Calculated properties

| compound | case | theory | remark | result |
|---|---|---|---|---|
| clean Ge0.875Sn0.125(001)-2×1, strained to the lattice of Ge (−1.9%) | reaction GeH4(g) → GeH3* + H* (dissociative adsorption) at the two atoms of one dimer (bare Ge and bare Ge), 2.56 nm² cell | transition-state theory on r²SCAN+rVV10 | this method missed its lab check on barriers; one random arrangement of the alloy | decadic logarithm of the rate per available site in 1/s, from the gas phase over the barrier, at 1 Torr and 300 °C 0.8; decadic logarithm of the rate per available site in 1/s, from the gas phase over the barrier, at 1 Torr and 400 °C 1.1; decadic logarithm of the rate per available site in 1/s, from the gas phase over the barrier, at 1 Torr and 500 °C 1.4; log10 of the surface reaction rate constant in s⁻¹, starting from the adsorbed state, at 300 °C 7.2; log10 of the surface reaction rate constant in s⁻¹, starting from the adsorbed state, at 400 °C 8.0; log10 of the surface reaction rate constant in s⁻¹, starting from the adsorbed state, at 500 °C 8.6 |
| the aqueous cleavage of the Si-N bond of Si(NH2)F2-NHSiH3 (a cluster model of silicon nitride) by water | 3 further explicit waters, in pure water, associative path | DLPNO-CCSD(T)/CBS//B3LYP-D4 plus ωB97M-V/SMD solvation | this method missed its lab check | TS4 Gibbs free energy w.r.t. reactants at infinite separation (Si–O bond making, 25 °C) 17.2 kJ/mol; Gibbs free energy change from the separated reactants to the fourth intermediate (an adduct) at 25 °C 9.9 kJ/mol; ΔG(TS5) vs. separated reactants (2 H transfers, 25 °C) 37.9 kJ/mol; ΔG of the fifth intermediate (adduct) vs. separated reactants at 25 °C -37.9 kJ/mol; relative free energy of TS6 (Si-N scission, 25 °C, isolated reactants = 0) -16.6 kJ/mol; Gibbs energy ΔG of the post-reactive complex relative to the reactants at infinite separation (25 °C) -52.5 kJ/mol |
| gas-phase oxidative-addition intermediate (reactants RhCl(PF3)2 + H2, product RhH2Cl(PF3)2) | singlet, with both the old and the new bonds | ωB97X-D3(BJ) | - | entropy minus the summed entropies of the isolated reactants, all at 1 bar and 298 K -110.0 J/(mol K); Hirshfeld group charge Q of the atoms originating from the first reactant -0.10 e |
| amorphous SiO2 with 4.1×10¹⁴ OH/cm² | reaction [C2H3O2]* + Ru(acac)2(CO)2 → [C2H3O2]Ru(acac)2(CO)* + CO (Ru(acac)2(CO)2 = bis(acetylacetonato)dicarbonylruthenium) at a full inhibitor layer of acetic acid (bound by AcOH + OH* → C2H3O2* + H2O; 3.4 per nm²), less one molecule per cell,, 1.45 nm² cell, gas at 10 Pa | transition-state theory on ωB97M-V//r²SCAN+rVV10 | not checked against measurements; an unconfirmed saddle; one patch of a glass that a learned potential made; the separated products may be too high; the slab has a lower form; with estimated vibrations | lg(r_net / s⁻¹) per site, competing pathways excluded, T = 150 °C -17.9; lg(r_net / s⁻¹) per site, competing pathways excluded, T = 250 °C -15.2; lg(r_net / s⁻¹) per site, competing pathways excluded, T = 350 °C -13.3 |
| Hf2Si2O5N2 (amorphous) | reaction Hf-N + NH3 → Hf-NH2 + H-N of one molecule with one Hf-N bond, at one 2.33 Å bond picked as typical, with the attacked Hf bonded to 6 O and 1 N, and the leaving N to 1 Si and 3 Hf at angles of 90°, 101° and 114° to the bond, with the molecule beside it, before it reacts | r²SCAN+rVV10 | a learned potential made the glass; other bonds change too | Hf–N distance (attacked atom to leaving atom) 3.41 Å; d(Hf–N) between the attacked atom and the N from the molecule 4.10 Å; separation of the migrating hydrogen from the molecule-derived nitrogen 1.02 Å; interatomic distance between the departing N and the migrating H 4.66 Å |
| amorphous oxide of In and Zn in the atomic ratio 1:3 | O atom (bonded to 1 In and 3 Zn; to 1 In and 2 Zn without the defect; 3.38 Å from the defect) at an O vacancy (charge 0; the missing O was bonded to 1 In and 3 Zn; nearest metals Zn at 1.8 Å, Zn at 1.8 Å, Zn at 1.8 Å, In at 2.2 Å and Zn at 3.1 Å) | r2SCAN | such values missed their lab check; a learned potential made the glass; includes a lasting rearrangement of the glass | nuclear quadrupole coupling constant C_Q of ¹⁷O 1.73 MHz; quadrupolar asymmetry parameter η_Q 0.31 |
| elementary step *N(CH3)2 + *HCOOH → *HN(CH3)2 + *HCOO on the Mo(110) surface | - | optB88-vdW//rev-vdW-DF2 | the same calculation in rev-vdW-DF2 missed its lab check | activation barrier from reactants adsorbed at infinite separation 0.75 eV |
| amorphous 1:1:2 indium-gallium-zinc oxide | O atom (bonded to 1 In and 2 Zn; 3.68 Å from the defect) at an O vacancy (charge 0; the missing O was bonded to 1 Ga and 2 Zn; nearest metals Ga at 1.5 Å, Zn at 1.6 Å, Zn at 2.0 Å, Zn at 3.5 Å and Zn at 3.6 Å) | r2SCAN | not checked against measurements; a learned potential made the glass; with the core hole its sign may differ | O 1s BE shift (initial state only) vs. mean O BE of the defect-free film -0.41 eV; change in the atom's initial-state O 1s binding energy on introducing the defect 0.06 eV |
| homogeneous gas reaction in which Mo(CO)5 oxidatively adds SiH4 to afford MoH(SiH3)(CO)5 | - | r²SCAN-D4//ωB97X-D3(BJ) | the same calculation in ωB97M-V missed its lab check on transition metals' reaction enthalpies; a species has a lower, rearranged form | ΔH_rxn at 298 K -16.3 kJ/mol |
| gaseous CoH(CO)2 | name: dicarbonylhydridocobalt | B2GP-PLYP-D3(BJ)//ωB97X-D3(BJ) | not checked against measurements; spin-contaminated | adiabatic ionisation potential (AIP) 7.65 eV |
| bare Ru(0001) | reaction C2H3O2* + H2O → AcOH + OH* at a full inhibitor layer of acetic acid (bound by AcOH → C2H3O2* + ½ H2; 7.6 per nm²), 1.57 nm² cell, gas at 10 Pa | transition-state theory on optB88-vdW//r²SCAN+rVV10 | r2SCAN+rVV10 missed its lab check on layers' densities and losses | log10 of the reverse rate constant in s⁻¹ at 250 °C 12.6; E_a for desorption of the gaseous product (Arrhenius, 250 °C) 0.79 eV; log10 of the rate coefficient for desorption of the gaseous product in s⁻¹ at 250 °C 11.6; log10 of the reactive sticking probability at 250 °C -12.2 |
| tetragonal (P42/nmc) ZrO2:La,F with La at a cation-site fraction of 3.12% and F at an anion-site fraction of 1.56% | stress-free, one quasi-random Zr31LaO63F cell | r²SCAN+rVV10 | not checked against measurements | bulk modulus (Voigt–Reuss–Hill average) 186 GPa; polycrystalline shear modulus in the Hill approximation 69 GPa |
| gas-phase ligand-exchange reaction SiH2I2 + BH3 → SiH3I + BH2I | - | transition-state theory with Eckart tunneling on r²SCAN-D4//ωB97X-D3(BJ) | not checked against measurements | log₁₀ of the second-order rate constant (cm³ molecule⁻¹ s⁻¹) in the infinite-pressure limit at 100 °C -17.3; log₁₀ of the second-order rate constant (cm³ molecule⁻¹ s⁻¹) in the infinite-pressure limit at 200 °C -16.5; log₁₀ of the second-order rate constant (cm³ molecule⁻¹ s⁻¹) in the infinite-pressure limit at 300 °C -15.9; log₁₀ of the second-order rate constant (cm³ molecule⁻¹ s⁻¹) in the infinite-pressure limit at 400 °C -15.5 |
| F interstitial in amorphous In-Ga-Zn-O (In:Ga:Zn = 3:1:1) | at a site where it rests at charge -1 as a fluoride ion, with F bonded to In at 2.23 Å, In at 2.34 Å, In at 2.53 Å, Fermi level at the conduction band minimum, against ½F2 | HSE06 (relaxed in HSE06) | a learned potential made the glass; not checked against measurements; one site in one model | E_f (q = -1) -2.91 eV |
| bare NiAl(110) | F atom (bonded to Ta; one of 3 alike) of intact adsorbed TaF5, coverage 1.08 per nm² | r²SCAN on r²SCAN+rVV10 geometries | - | initial-state Bader charge of F (no core hole) -0.64 e; Bader charge of F with the core hole (hole charge included) 0.01 e; increase in the adsorbate's Bader electron population with the core hole (an overestimate of the charge transfer) 0.68; initial-state F 1s CLS range over like atoms (max − min) 0.26 eV |
| H-covered Si(001)-2×1 | gain peak (mostly the scissor of BH2 bonded to Ge and Si) in the infrared difference spectrum (after less before, reacting groups only, field normal to the surface, 20 cm-1 line width) of the step BH3(g) + H* → BH2* + H2(g) (at a surface Ge atom next to Si), 2.4 nm² cell | r²SCAN+rVV10 | the product may have lower forms | ν̃_harm 1084 cm⁻¹ |
| (0001) LaF3 | reaction La* + 3 F* + 2 CH4(g) → La vacancy + LaF(CH3)2(g) + 2 HF(g) at a top La atom (originally bonded to 9 F), 1.33 nm² cell | RPBE//r²SCAN+rVV10 | r2SCAN+rVV10 missed its lab check on which materials etch | energy change of the overall reaction per etched atom 8.64 eV |
| the aqueous reaction CH3C(O)OOH + SiH(OH)(SiH3)2 → CH3COOH + Si(OH)2(SiH3)2 | undissociated molecules at 1 mol/L in pure water, no explicit solvent | ωB97M-V/SMD//B3LYP-D4 | checked against only a few measurements | Gibbs free energy change for the reaction at 25 °C -434.4 kJ/mol; E_el(products) − E_el(reactants) -443.9 kJ/mol |
| amorphous TiO2 with 4.1 OH per nm² | reaction BuPO3H2* → BuPO3H2 at a full inhibitor layer of butylphosphonic acid (bound by BuPO3H2 + OH* → PC4H10O3* + H2O; 3.4 per nm²), 1.46 nm² cell | transition-state theory on optB88-vdW//r²SCAN+rVV10 | r2SCAN+rVV10 missed its lab check on layers' densities and losses; from a constrained structure, not a true saddle; one patch of a glass that a learned potential made; the loss may only thin the layer; with estimated vibrations | lg(r_net / s⁻¹) per site, competing pathways excluded, T = 150 °C -13.1; lg(r_net / s⁻¹) per site, competing pathways excluded, T = 250 °C -6.5; lg(r_net / s⁻¹) per site, competing pathways excluded, T = 350 °C -2.1; lg(r_net / s⁻¹) per site, competing pathways excluded, T = 450 °C 1.1 |
| gas-phase dissociative electron attachment e⁻ + pyridazine → C4H3N2⁻ (SMILES [c]1ccnnc1) + H | - | B2GP-PLYP-D3(BJ)//ωB97X-D3(BJ) | not checked against measurements | E_th (thermochemical, 0 K) 2.90 eV |
| splitting of surface-bound SiH2N(C(CH3)(NCH3))(CH3) into surface-bound SiHN(C(CH3)(NCH3))(CH3) and one hydrogen adatom on the CsCl-type RuSi(110) face terminated by both ruthenium and silicon | - | r²SCAN+rVV10//rev-vdW-DF2 | not checked against measurements | reaction energy with each species adsorbed separately 0.21 eV |
| gas-phase reaction SiCl(CH3)3 + Si(O)(OSiH3)3 → SiCl(CH2)(CH3)2 + Si(OH)(OSiH3)3 | second reactant: a molecular model of a non-bridging oxygen, which is an Si-O radical; surface modeled: silica | r²SCAN-D4//ωB97X-D3(BJ) | not checked against measurements | ΔH‡ (298 K, doublet path, vs. separated reactants) -36.0 kJ/mol |
| AsCl3 adsorbed on the hydroxylated (0001) surface of α-Al2O3, with 15.3 bridging OH groups per nm² | coverage 0.73 per nm², intact | RPBE-D3//r²SCAN+rVV10 | not checked against measurements | adsorption energy E_ads (negative = exothermic) -0.83 eV |
| Rh(CH2CHCH2)3 adsorbed on Rh(111) precovered with 5.7 NH per nm² | 1.57 nm² cell | optB88-vdW//rev-vdW-DF2 | the same calculation in rev-vdW-DF2 missed its lab check on clean surfaces | E_ads (negative if bound) -0.90 eV |